Calculated properties

| crystal | space group | system | functional | result | experiment |
|---|---|---|---|---|---|
| SrCa7Mg4O12 | P3m1, No. 156 | - | revTPSS | calculated density 3.60 g/cm³ | - |
| CaNiBN | P4/nmm, No. 129 | - | r2SCAN | calculated density 4.40 g/cm³; formation energy with respect to competing phases -59 meV atom⁻¹; atomisation energy per atom 5.41 eV per atom; density of states at the Fermi level 0.12 per eV per atom | density 4.309 g/cm³ (tetragonal, from X-ray cell) |
| ordered Hg0.25Cd0.75S | I-42m, No. 121 | - | r2SCAN+rVV10 | calculated density 5.49 g/cm³; formation energy with respect to competing phases 15 meV atom⁻¹; atomisation energy per atom 2.76 eV per atom | - |
| GaSnO2 | R-3m, No. 166 | - | r2SCAN | calculated density 6.87 g/cm³; formation energy with respect to competing phases 124 meV atom⁻¹; atomisation energy per atom 4.43 eV per atom; density of states at the Fermi level 0.10 per eV per atom | - |
| Pt2Bi3As | P21, No. 4 | spin-unpolarized | r2SCAN | calculated density 12.67 g/cm³; atomisation energy per atom 3.79 eV per atom; density of states at the Fermi level 0.245 per eV per atom | - |
| BaZn2 | Imma, No. 74 | - | r2SCAN+rVV10 | calculated density 5.92 g/cm³; formation energy with respect to competing phases 22 meV atom⁻¹; atomisation energy per atom 2.06 eV per atom; density of states at the Fermi level 0.54 per eV per atom | - |
| Rh2HfIn | I4/mmm, No. 139 | - | r2SCAN | calculated density 12.46 g/cm³; formation energy with respect to competing phases -63 meV atom⁻¹; atomisation energy per atom 5.78 eV per atom; density of states at the Fermi level 0.28 per eV per atom | - |
| Y16Mo15O48Se | P-1, No. 2 | - | r2SCAN+U | calculated density 6.19 g/cm³; formation energy with respect to competing phases 70 meV atom⁻¹ | - |
| Sr2Ta2O7 | Cmcm, No. 63 | - | r2SCAN | calculated density 6.99 g/cm³; formation energy with respect to competing phases -11 meV atom⁻¹; atomisation energy per atom 6.91 eV per atom | - |
| Ho3CrO6 | R-3, No. 148 | - | r2SCAN+U | calculated density 8.09 g/cm³; formation energy with respect to competing phases 26 meV atom⁻¹ | - |
| MnFeP2 | Pmc21, No. 26 | - | r2SCAN | calculated density 6.06 g/cm³; formation energy with respect to competing phases 4 meV atom⁻¹; atomisation energy per atom 4.17 eV per atom; density of states at the Fermi level 0.32 per eV per atom | - |
| LiGaS2 | Pna21 | - | r2SCAN+rVV10 | calculated density 2.95 g/cm³; formation energy with respect to competing phases -97 meV atom⁻¹; atomisation energy per atom 3.89 eV per atom | density 2.94 g/cm³ (calculated X-ray density) |